Simulation summary

Zn2WMoN4 (space group P-6m2) was studied in GGA-PBEsol, where its computed band gap equals 0.2 eV.

Within GGA-PBEsol, La8AgAuAl2 (space group I4/mmm) is found to have a density of states within about 0.4 eV of the Fermi level of 1.009 states/eV per atom.

Within rev-vdW-DF2, MgSiO3 (space group Pmma) is found to have a mean electron effective mass of 0.42 electron masses.

Ba2MgTe2F2 (space group P-4m2) was studied in PBE0, where its computed band gap equals 3.8 eV.

TiFe5 (space group F-43m) (at 5 gigapascals) was studied in optB88-vdW, where its net magnetic moment equals 1.5 μB per atom.

Within PET-MAD-S 1.6 (machine-learned potential), HgZn2SSe2 (space group P3m1) (remark: without LO-TO splitting) is found to have a highest zone-center phonon frequency of 299 cm⁻¹.

Within r²SCAN, SnHg2ZnTe4 (space group R3m) is found to have a mean electron effective mass of 0.10 electron masses.

InLuZn (space group P-62m) was studied in r²SCAN, where its lowest optical phonon at the zone centre (negative if imaginary) equals 80.83 cm⁻¹.

Pt3CdO6 (space group Cmmm) (same cell size and shape as Pt3ZnO6) was studied in HSEsol, where its computed smallest direct gap equals 1.328 eV.

Within EAM (force field), Au3Pd2 (space group Immm) is found to have a volume of 16 Å³ per atom.

Ti6HfNb2In3 (space group Cmmm) (+1.2% biaxial strain in the (001) plane) was studied in HSE12+SOC, where its density of states within about 0.4 eV of the Fermi level equals 0.611 states/eV per atom, its energy relative to the unstrained cell equals 3.037 meV/atom and its mean in-plane stress, positive in tension equals 2.198 GPa.

Within GGA-PBEsol, Na3Ag2AuF6 (space group C2/m) ((001) plane strained biaxially by -1.6%) (remark: without LO-TO splitting) is found to have a highest zone-center phonon frequency of 517 cm⁻¹.